Li3LaN2 (space group P-3m1), (10-10) surface | r²SCAN | surface energy σ: 0.48 J/m^2
IrBaSi₃ (102) surface (space group I4mm) | r²SCAN | surface energy σ: 1.04 J/m^2
CrSc₇O₁₂ (111̄) surface (space group C2/c) | r²SCAN | surface energy σ: 1.17 J/m^2
SnCdCu₂Se₂S₂ (100) surface (space group C2) | r²SCAN (remark: may be polar) | surface energy σ: 0.84 J/m^2
WVCa₂O₆ (010) surface (space group P2₁/c) | r²SCAN+U | surface energy σ: 1.36 J/m^2
ZrCuKS₃ (010) surface (space group Cmcm) | r²SCAN | surface energy σ: 0.33 J/m^2
Ni₄B₃ (301) surface (space group Pnma), spin-unpolarized | r²SCAN | surface energy σ: 2.49 J/m^2
RhRu₁₅GdGe₁₅ (011̄2) surface (space group R3) | r²SCAN | surface energy σ: 1.64 J/m^2
TaAlCsSi₂N₅ (0001) surface (space group P3) | r²SCAN+rVV10 | surface energy σ: 0.12 J/m^2
Li2MgSiTe4 (space group I-4), (101) surface | r²SCAN+rVV10 (remark: may be polar) | surface energy σ: 0.47 J/m^2
Mg6Cd6Sn12BiP23 (space group P1), (110) surface | r²SCAN | surface energy σ: 0.70 J/m^2
W₆TeBr₃Cl₇ (112̄0) surface (space group R32) | r²SCAN+rVV10 | surface energy σ: 0.32 J/m^2
InCuNd₂S₅ (203) surface (space group Pnma) | r²SCAN | surface energy σ: 0.82 J/m^2
GaCu₂Ba (0001) surface (space group R3̄m) | PBEsol | surface energy σ: 0.76 J/m^2
B2SO6 (space group R32), (11-23) surface | r²SCAN+rVV10 | surface energy σ: 0.14 J/m^2
ordered Na₀.₅Li₁.₅RhO₃ (101̄) surface (space group C2/m) | r²SCAN | surface energy σ: 0.96 J/m^2
SnCdSr (202̄1) surface (space group P6̄2m) | r²SCAN | surface energy σ: 0.69 J/m^2
Mo₄Na₂O₁₃ (100) surface (space group P1̄) | r²SCAN | surface energy σ: 0.22 J/m^2
Ti₂NCl₂ MXene (0001) surface | r²SCAN | surface energy σ: 0.03 J/m^2
AgKF₂ (202̄1) surface (space group P6₃/mmc) | r²SCAN | surface energy σ: 0.32 J/m^2
SnPt₂Y (0001) surface (space group P6₃/mmc) | r²SCAN | surface energy σ: 1.43 J/m^2
IrNi₄₀Te₃₂ (001) surface (space group Pm) | r²SCAN | surface energy σ: 0.14 J/m^2
MgCu2Si2 (space group I4/mmm), (116) surface | r²SCAN | surface energy σ: 1.19 J/m^2
RuCa₂O₄ (201) surface (space group Pbam) | r²SCAN | surface energy σ: 0.98 J/m^2
V₅B₆ (114) surface (space group I4₁/amd) | r²SCAN | surface energy σ: 3.33 J/m^2
PdAlF6 (space group P-1), (011) surface | r²SCAN | surface energy σ: 0.58 J/m^2
Al₁₀Ni₅Fe₄ (130) surface (space group I4/m), spin-unpolarized | PBEsol | surface energy σ: 2.26 J/m^2
Be₄Cu₂PtIr (100) surface (space group I4/mmm) | r²SCAN | surface energy σ: 2.05 J/m^2
SnZnHgCuLi₃SiS₈ (001) surface (space group P2) | r²SCAN | surface energy σ: 0.48 J/m^2
MgAs₂O₆ (100) surface (space group C2/c) | r²SCAN | surface energy σ: 0.71 J/m^2
Rb3Sc8S12 (space group P2/m), (001) surface | r²SCAN+rVV10 | surface energy σ: 0.31 J/m^2
WNa₅SbSe₈ (100) surface (space group P4̄) | r²SCAN+rVV10 | surface energy σ: 0.31 J/m^2